Calculated properties

crystal; symmetry; method; volume [Å³ per atom]
ordered Hg0.25Zn0.75S0.75Te0.125Se0.125; Pm; Stillinger-Weber (force field); 22.3
Mg6S5Se; C222; HSE; 23.3